Calculated properties

Crystal & Symmetry & Case & Method & Remark & Result \\
\hline
Pb4SSe2Te & Pmm2 & - & GFN1-xTB (tight binding) & - & volume 27 Å³/atom \\
Br5Cl5Cs2Sn4 & Cm & - & PET-OMAD-S (machine-learned potential) & - & shear modulus (Hill average) 7.48 GPa; Young's modulus (Hill average) 18.77 GPa; Poisson's ratio (Hill average) 0.254; longitudinal speed of sound in a polycrystal 2.282 km/s; transverse speed of sound in a polycrystal 1.310 km/s; elastic Debye temperature 137.4 K \\
CuAu-ordered InGaSb2 & P-4m2 & - & GGA-PBEsol & doubtful & elastic constant C13 35.42 GPa; elastic constant C33 70.29 GPa; elastic constant C44 31.03 GPa \\
GeSSe & - & ultrathin sheet, same cell size and shape as SnSSe & PW91 & doubtful & electron affinity 5.8 eV \\